Computed values

According to rev-vdW-DF2//r²SCAN+rVV10, the etch step *NbCl3 + *Cl → NbCl4(g) (the Nb is an adatom, and takes Cl from the terrace) on Nb(110) with 3.3 Cl per nm² on its terrace (1.23 nm² cell) (remark: not checked against measurements; the open-shell product is less sure) has a reaction energy (to the separated products) of 5.39 eV and a desorption energy of the gaseous product of 5.23 eV.
At the ωB97X-D3(BJ) level, gaseous PCl2(OtBu) (name: (tert-butoxy)dichlorophosphine) shows a Hirshfeld charge on the P atom of 0.27 e, a Hirshfeld charge on each Cl atom of -0.12 e and a Hirshfeld charge on the tert-butoxo ligand of -0.03 e.
According to r²SCAN+rVV10, clean AlN(10-10) with adsorbed OH (coverage 1.08 per nm², intact) has a deformation energy of the surface of 0.99 eV, a deformation energy of the adsorbate of 0.01 eV, an interaction energy of the deformed adsorbate and surface of -4.53 eV, a nonlocal dispersion term of the adsorption energy of -0.07 eV, a zero-point energy change on adsorption of 0.13 eV and a highest harmonic wavenumber of the adsorbate of 3856 cm-1.
According to r²SCAN+rVV10, Cl-substituted rutile TiO2(110) (initially bare, 5.2 O/nm² replaced, 2 Cl per O) (1.15 nm² cell) (remark: a rebuilt layer, which a real surface needn't reach; sensitive to the slab's thickness) has a mean Bader charge before the modification (lifted surface Ti bonded to 4 Cl of the added atoms) of 2.34 e, a mean Bader charge after the modification (lifted surface Ti bonded to 4 Cl of the added atoms) of 2.16 e, a mean length of the intact back bonds to O before the modification (lifted surface Ti bonded to 4 Cl of the added atoms) of 1.920 Å and a mean length of the intact back bonds to O after the modification (lifted surface Ti bonded to 4 Cl of the added atoms) of 1.934 Å.
According to rev-vdW-DF2//r²SCAN+rVV10, the reaction O-[C4H12NSi]* + MoO2Cl2 → O-MoOCl2(O[C4H12NSi])* at a full inhibitor layer of bis(dimethylamino)dimethylsilane (bound by SiMe2(NMe2)2 + H* → SiC4H12N* + C2H7N; 1.8 per nm²), less one molecule per cell, on amorphous Al2O3 with 7.2 OH/nm² (1.11 nm² cell) (remark: not checked against measurements; an unconfirmed saddle; one patch of a glass that a learned potential made; other bonds change too; the slab has a lower form) has a transition-state energy (relative to the separated reactants) of -0.11 eV and an activation barrier (from the adsorbed state) of 1.13 eV.
At the BEEF-vdW on rescaled rev-vdW-DF2 geometries level, the Mo3Si(110) slab with one Ta atom substituted at the Mo site 0.6 Å below its Si-terminated surface (remark: the same calculation in rev-vdW-DF2 missed its lab check on pure metals) shows a substitution energy (Ta taken from solid Ta, Mo returned to solid Mo) of -0.43 eV and a segregation energy (from the like site 4.1 Å deep, negative if this site is favored) of -0.28 eV.
At the HSE06 on r²SCAN geometries level, a Ga atom (bonded to 4 O at 1.80 to 1.87 Å) (the 3rd highest in coupling of 3 such) in amorphous gallium-zinc oxide (1:2 Ga:Zn) (defect-free, quenched sample 2) (remark: such values missed their lab check; a learned potential made the glass) shows a quadrupole coupling C_Q of ⁷¹Ga of -18.4 MHz.
According to RPBE-D3//r²SCAN+rVV10, AlMe3 adsorbed on fluorinated monoclinic HfO2(-111), with 18.3 F per nm² (coverage 0.76 per nm², intact) (remark: not checked against measurements; partly dissociated, with a bond stretched by over 18%; counts from the monomer, though the vapour can be largely dimers; the surface is metastable, as it has a lower form; at best metastable, as a reacted form is lower in r2SCAN+rVV10; a bond of the surface opens) has an adsorption energy (negative if bound) of -0.40 eV.